PBEsol on rescaled r2SCAN geometries predicts that C trapped at a vacancy of Ni in Ni2Si (Pnma) (the lowest of the inequivalent Ni sites, C next to 3 Ni and 3 Si) (remark: not checked against measurements) has a vacancy trapping energy of interstitial carbon neglecting zero-point energy (positive when trapping is favorable) of 0.44 eV and an energy released when the vacancy captures an interstitial C atom (positive if exothermic, with r²SCAN zero-point correction) of 0.46 eV.
PBEsol on rescaled r2SCAN geometries gives the bound vacancy–carbon pair in Cu (Fm-3m, #225) (C coordinated by 5 Cu) (remark: not checked against measurements) a vacancy trapping energy of interstitial carbon neglecting zero-point energy (positive when trapping is favorable) of 0.17 eV and an energy released when the vacancy captures an interstitial C atom (positive if exothermic, with r²SCAN zero-point correction) of 0.19 eV.
r²SCAN predicts that carbon trapped by the titanium vacancy in TiSi2 (Fddd, #70) (C coordinated by 4 Si) (remark: not checked against measurements) has a vacancy trapping energy of interstitial carbon neglecting zero-point energy (positive when trapping is favorable) of 0.62 eV and a vacancy trapping energy of interstitial carbon with zero-point correction (positive when trapping is favorable) of 0.61 eV.
r²SCAN predicts that carbon trapped by the silicon vacancy in Ni3Si (Pm-3m, #221) (C coordinated by 4 Ni) (remark: not checked against measurements) has a vacancy trapping energy of interstitial carbon neglecting zero-point energy (positive when trapping is favorable) of 0.86 eV and a vacancy trapping energy of interstitial carbon with zero-point correction (positive when trapping is favorable) of 0.91 eV.
r2SCAN+rVV10 on rescaled r2SCAN geometries predicts that carbon trapped by the nitrogen vacancy in ZrN (Fm-3m, #225) (C coordinated by 6 Zr) (remark: not checked against measurements) has a vacancy trapping energy of interstitial carbon neglecting zero-point energy (positive when trapping is favorable) of 6.10 eV and an energy released when the vacancy captures an interstitial C atom (positive if exothermic, with r²SCAN zero-point correction) of 6.10 eV.
r2SCAN+rVV10 on rescaled r2SCAN geometries predicts that carbon trapped by the cobalt vacancy in AlCo (Pm-3m, #221) (C coordination: 1 Co + 4 Al) (remark: not checked against measurements; run without spin, though r2SCAN would give the crystal moments) has a vacancy trapping energy of interstitial carbon neglecting zero-point energy (positive when trapping is favorable) of 0.44 eV and an energy released when the vacancy captures an interstitial C atom (positive if exothermic, with r²SCAN zero-point correction) of 0.48 eV.
r2SCAN+rVV10 on rescaled r2SCAN geometries gives carbon trapped by the nickel vacancy in AlNi (Pm-3m, #221) (C coordination: 1 Ni + 4 Al) (remark: not checked against measurements) a vacancy trapping energy of interstitial carbon neglecting zero-point energy (positive when trapping is favorable) of 0.48 eV and an energy released when the vacancy captures an interstitial C atom (positive if exothermic, with r²SCAN zero-point correction) of 0.50 eV.
RPBE on rescaled r2SCAN geometries gives C trapped at a vacancy of Ru in RuAl (Pm-3m) (C next to 2 Al and 3 Ru) (remark: not checked against measurements; a site further from the vacancy may bind it more) a vacancy trapping energy of interstitial carbon neglecting zero-point energy (positive when trapping is favorable) of 0.02 eV and an energy released when the vacancy captures an interstitial C atom (positive if exothermic, with r²SCAN zero-point correction) of 0.02 eV.
r2SCAN on rescaled RPBE geometries predicts that the bound vacancy–carbon pair in Ni (Fm-3m, #225) (FM state, C 6-fold coordinated to Ni) (remark: not checked against measurements; this functional tends to overestimate metals' moments) has a vacancy trapping energy of interstitial carbon neglecting zero-point energy (positive when trapping is favorable) of 0.18 eV and an energy released on trapping interstitial carbon at the vacancy (positive if exothermic, with RPBE zero-point correction) of 0.18 eV.
r2SCAN+rVV10 on rescaled r2SCAN geometries predicts that carbon trapped by the nickel vacancy in AlNi3 (Pm-3m, #221) (C coordinated by 5 Ni) (remark: not checked against measurements; run without spin, though r2SCAN would give the crystal moments) has a vacancy trapping energy of interstitial carbon neglecting zero-point energy (positive when trapping is favorable) of 0.20 eV and an energy released when the vacancy captures an interstitial C atom (positive if exothermic, with r²SCAN zero-point correction) of 0.21 eV.